Crystal; System; Functional; Remark; Free-to-bound emission linewidth at 0 K (hole capture in charge state -2) [eV]
monoclinic hafnium oxide; Re atom occupying a Hf lattice site, μ_tot(q = -1) = 2 μB, μ_tot(q = -2) = 3 μB; HSE06; "a lower electronic state was found; one charge is never the lowest (negative U); the spin is unsure; one vibration describes it poorly; the host also self-traps holes; such values missed their lab check"; 0.42